DFT results

r²SCAN+rVV10 predicts that a sheet of NbW2S4Te2 (space group Cm) (2 layers) has a mean density of states in a window of roughly ±0.2 eV centred on E<sub>F</sub> of 0.356 states/eV per atom.